Computed values

Within HSE06 hybrid DFT, CdMg2S2Se [R3m] (P = 8 GPa) is found to have a lattice parameter a of 3.963 Å, a cell length c of 29.19 Å, a crystallographic density D_x of 3.816 g cm⁻³, a mean nearest-neighbor separation of 2.407 Å, a min. Mg–1NN distance of 2.371 Å and a longest Mg bond length in the first coordination shell of 2.475 Å.
Ba6S5Te [C2/m] was studied in r2SCAN meta-GGA, where its lattice parameter a equals 8.011 Å, its b-axis lattice constant equals 13.87 Å, its cell length c equals 8.000 Å, its crystallographic density D_x equals 4.409 g cm⁻³, its mean nearest-neighbor separation equals 3.185 Å and its cell angle beta (conventional cell) equals 109.5 degrees.
Ba4BiSb3O10 [P1] was studied in DFT (PBEsol) (remark: doubtful), where its lattice parameter a equals 6.002 Å.
Within r2SCAN meta-GGA, cristobalite-type PNO [I2_12_12_1] (uniaxial [100] strain of -0.8%) is found to have a lattice parameter a of 4.410 Å, a b-axis lattice constant of 4.760 Å, a cell length c of 7.048 Å, a crystallographic density D_x of 2.738 g cm⁻³, a mean nearest-neighbor separation of 1.574 Å and a min. P–1NN distance of 1.564 Å.
InGa2PSb2 [P3m1] was studied in r2SCAN meta-GGA, where its lattice parameter a equals 4.277 Å, its cell length c equals 10.58 Å, its crystallographic density D_x equals 5.240 g cm⁻³, its mean nearest-neighbor separation equals 2.550 Å, its min. Sb–1NN distance equals 2.636 Å and its longest Sb bond length in the first coordination shell equals 2.807 Å.
Within r2SCAN meta-GGA, Ag5In intermetallic [R32] is found to have a lattice parameter a of 5.089 Å, a cell length c of 14.41 Å, a crystallographic density D_x of 10.08 g cm⁻³ and a mean nearest-neighbor separation of 2.934 Å.
CsLiSeO4 [F-43m] was studied in HSE06 hybrid DFT, where its lattice parameter a equals 8.170 Å, its crystallographic density D_x equals 3.444 g cm⁻³ and its mean nearest-neighbor separation equals 1.927 Å.
Within DFT (PBEsol), Pd4SiGe [Imma] is found to have a lattice parameter a of 5.294 Å, a b-axis lattice constant of 5.302 Å, a cell length c of 12.60 Å, a crystallographic density D_x of 9.884 g cm⁻³ and a mean nearest-neighbor separation of 2.385 Å.